Simulation summary

At the HSE03 level, gold substituting for copper (Au_{Cu}) in monoclinic Cu4Ga8Y (C2/m, no. 12) (1 in 8) shows a density of electronic states g(E) within roughly 0.4 eV on either side of the Fermi level of 0.264 states/eV per atom.